{"compound": "tetragonal InGaBi2", "space_group": "I-42d", "method": "RPBE", "remark": "relaxed again to a volume 11% larger than its try's", "ΔE_O (RPBE) [eV]": 0.69, "E_ads of CO (RPBE) [eV]": -0.09, "ΔE_O* − ΔE_CO* from RPBE [eV]": 0.78}